Computed values

- the reaction MoO(acac)* → Mo(acac)* + O* on Mo(321), acac: acetylacetonate: rev-vdW-DF2 Mo-O bond length in the transition state (breaking bond) 3.26 Å, rigid-slab imaginary frequency at the first-order saddle point, given as a positive number 171 cm^-1, net charge on the adsorbate at the saddle point (Bader partitioning) -2.46 e, zero-point vibrational energy correction to the forward reaction barrier -0.02 eV